{"compound": "Ba2NiPuO6", "space_group": "Fm-3m", "method": "r2SCAN+U", "site moments (Ni) [μB]": 1.62, "site moments (Pu) [μB]": 2.23, "site moments (O) [μB]": -0.05}
{"compound": "Sc3Ag2Sn4", "space_group": "C2/m", "method": "r2SCAN", "nearest neighbours (Ag–Sn) [Å]": 2.78, "nearest neighbours (Sc–Sn) [Å]": 2.87}
{"compound": "BaNiSi", "space_group": "Pnma", "method": "r2SCAN", "quadrupole coupling size (Ni) [MHz]": 12.4, "highest NQR line (Ni) [MHz]": 6.44, "field gradient Vzz (Si) [×10²¹ V/m²]": -4.40, "field gradient's asymmetry (Si)": 0.93}
{"compound": "CaZr2IrO8", "space_group": "Cmmm", "method": "r2SCAN", "quadrupole coupling size (Zr) [MHz]": 26.4, "highest NQR line (Zr) [MHz]": 7.62}
{"compound": "ThRhP", "space_group": "P6_3/mmc", "method": "r2SCAN", "interband ε2 (0.5 eV)": 4.0, "interband ε2 (0.75 eV)": 10, "interband ε2 (1 eV)": 41, "interband ε2 (1.25 eV)": 18, "interband ε2 (1.5 eV)": 15, "interband ε2 (2 eV)": 10}
{"compound": "potassium indium double tungstate (KInW2O8)", "space_group": "P-3m1", "method": "HSE06", "calculated least direct gap [eV]": 6.33, "calculated band gap with spin-orbit coupling [eV]": 6.26, "calculated least direct gap with spin-orbit coupling [eV]": 6.31}
{"compound": "Au4ZnAl", "space_group": "C2/c", "method": "r2SCAN", "field gradient Vzz (Zn) [×10²¹ V/m²]": 3.35, "field gradient's asymmetry (Zn)": 0.45, "quadrupole coupling size (Zn) [MHz]": 9.89, "highest NQR line (Zn) [MHz]": 2.86, "field gradient Vzz (Al) [×10²¹ V/m²]": 0.86, "field gradient's asymmetry (Al)": 0.31}
{"compound": "Sc3PdCu2In3", "space_group": "P-62m", "method": "r2SCAN", "bulk modulus [GPa]": 97}
{"compound": "Y3MnAlS7", "space_group": "P6_3", "method": "r2SCAN", "elastic constant (C11) [GPa]": 112, "elastic constant (C12) [GPa]": 34.0, "elastic constant (C13) [GPa]": 42.9, "elastic constant (C33) [GPa]": 103, "elastic constant (C44) [GPa]": 41.8}
{"compound": "ordered PtGa0.5Al1.5", "space_group": "Pmc2_1", "method": "r2SCAN", "electrons per atom (filled shells, Al 3p)": 2.1, "band centre from the Fermi level (filled shells, Al 3p) [eV]": -4.90}
{"compound": "K2TaH7", "space_group": "C2/c", "method": "HSE06", "calculated band gap [eV]": 3.7}
{"compound": "MgNi2WO6", "space_group": "R3", "method": "r2SCAN+U", "sizes of spin moments (with spin-orbit coupling, Ni) [μB]": 1.67}